Simulation summary

NaMgBi (space group R-3m) by PBEsol (remark: doubtful: the gap is so narrow that the bands may be inverted) → hole mass (harmonic mean over directions) 0.066 m_e
tetragonal Ag4OSe (space group P4mm) by r2SCAN+D3(BJ) (remark: doubtful: it relaxed to a cell whose proportions differ from the given one's by over 8%) → hole mass (harmonic mean over directions) 0.448 m_e
monoclinic Zn4TaPN6 (space group Cm) by PBEsol → hole mass (harmonic mean over directions) 1.054 m_e, shear modulus (Hill average) 72.57 GPa, Young's modulus (Hill average) 190.5 GPa, Poisson's ratio (Hill average) 0.313, longitudinal speed of sound in a polycrystal 6.269 km/s
rhombohedral Mg3Cd4S5Se2 (space group R3m) by PBEsol → hole mass (harmonic mean over directions) 0.480 m_e, shear modulus (Hill average) 16.63 GPa, Young's modulus (Hill average) 45.42 GPa, elastic constant C11 80.80 GPa, elastic constant C12 48.65 GPa
orthorhombic CdMg2Se2Te (space group Cmc21) by PBEsol → hole mass (harmonic mean over directions) 0.424 m_e, shear modulus (Hill average) 13.65 GPa, Young's modulus (Hill average) 37.16 GPa, Poisson's ratio (Hill average) 0.361, longitudinal speed of sound in a polycrystal 3.828 km/s
monoclinic Li2Ga2Se3Te (space group C2) by r2SCAN → hole mass (harmonic mean over directions) 0.465 m_e
rhombohedral CdGaSbSe (space group R3m) by MS-PBEl (remark: doubtful: the gap is so narrow that the bands may be inverted) → hole mass (harmonic mean over directions) 0.053 m_e
PbAsO2I (space group Cmcm) by r2SCAN (remark: doubtful) → hole mass (harmonic mean over directions) 0.721 m_e
monoclinic Sc3In2YN6 (space group P2/m) by LDA (remark: doubtful) → hole mass (harmonic mean over directions) 0.639 m_e
tetragonal PoAlGaS4 (space group I-4) by optB88-vdW → hole mass (harmonic mean over directions) 0.774 m_e, shear modulus (Hill average) 22.34 GPa, Young's modulus (Hill average) 53.13 GPa, highest zone-centre vibration of the computed cell 449.9 cm⁻¹, energy of mixing from PoAl2S4 and PoGa2S4 in the I4/m structure 2.058 meV/atom, Poisson's ratio (Hill average) 0.189
monoclinic SrN3F (space group P21/m) by PBEsol → hole mass (harmonic mean over directions) 2.123 m_e, shear modulus (Hill average) 20.53 GPa, Young's modulus (Hill average) 51.28 GPa, Poisson's ratio (Hill average) 0.249, longitudinal speed of sound in a polycrystal 4.226 km/s
orthorhombic Cu2MnTiS2Se2 (space group Fmm2) by LDA+U (remark: not the ground state) → hole mass (harmonic mean over directions) 1.034 m_e, largest spin moment on one atom 4.475 μB
monoclinic Mg2HgN2 (space group C2/m) by LDA (remark: doubtful) → hole mass (harmonic mean over directions) 1.120 m_e
tetragonal ordered Cd0.2Zn0.8O (space group I-4m2) by r2SCAN (remark: doubtful) → hole mass (harmonic mean over directions) 0.422 m_e
tetragonal Cd2ZnSeTe2 (space group I-4m2) by LDA → hole mass (harmonic mean over directions) 0.137 m_e, shear modulus (Hill average) 18.73 GPa, Young's modulus (Hill average) 50.15 GPa, elastic constant C11 82.16 GPa, elastic constant C12 29.27 GPa
orthorhombic BeHg3S2Se2 (space group Fmm2) by HSE06 → hole mass (harmonic mean over directions) 0.196 m_e, energy of mixing from Be2SSe and Hg2SSe in the P-4m2 structure 25.41 meV/atom